Calculated properties

According to vdW-DF-cx, In3GaN4 (P3m1) (remark: doubtful: it includes the strain energy of another functional's geometry) has an E_f of -0.23 eV/atom.
At the SevenNet-0 (machine-learned potential) level, intermetallic Al₃Cu (Pm3̄m, #221) shows an E_f of -0.03 eV/atom.
According to PBE, Sb2PAs (P213) has an E_f of 0.28 eV/atom.
At the r2SCAN+rVV10 level, titanium platinum selenide (TiPtSe₄) (C2/m, #12) shows an E_f of -0.80 eV/atom.
According to PBEsol, calcium vanadium selenide (Ca₃VSe₄) (Pm3̄m, #221) has an E_f of -1.53 eV/atom.
At the LDA level, intermetallic AgCu₂Sn (F4̄3m, #216) shows an E_f of 0.16 eV/atom.
At the PBEsol level, D019 Mg₃Al shows an E_f of 0.01 eV/atom.
According to PBE, scandium indium aluminum nitride (ScInAl₂N₄) (I4̄, #82) (remark: doubtful: it includes the strain energy of another functional's geometry) has an E_f of -1.07 eV/atom.
At the optB88-vdW level, indium gallium yttrium nitride (In₄GaYN₆) (Cm, #8) (remark: doubtful: it includes the strain energy of another functional's geometry) shows an E_f of -0.35 eV/atom.
According to r2SCAN, GeSiC₂ (P6̄m2, #187) (remark: doubtful: it includes the strain energy of another functional's geometry) has an E_f of 0.53 eV/atom.
At the PBEsol level, titanium aluminum nitride (Ti₃AlN₄) (R3̄m, #166) shows an E_f of -1.74 eV/atom.
At the WC level, aluminum tantalum niobium oxide (Al₂TaNbO₈) (P2, #3) (remark: doubtful: it includes the strain energy of another functional's geometry) shows an E_f of -2.93 eV/atom.
According to LDA, lead tin titanium sulfide (Pb₂SnTiS₆) (Pm, #6) (remark: doubtful: it includes the strain energy of another functional's geometry) has an E_f of -0.66 eV/atom.
At the r2SCAN level, HfZrSi3Ge (Cm) shows an E_f of -0.58 eV/atom.
At the rSCAN level, Al₄HfGeSi₂O₁₄ (Cm, #8) (remark: doubtful: it includes the strain energy of another functional's geometry) shows an E_f of -3.10 eV/atom.
At the SevenNet-l3i5 (machine-learned potential) level, indium gallium aluminum antimonide (In₂Ga₃AlSb₆) (Cm, #8) shows an E_f of -0.13 eV/atom.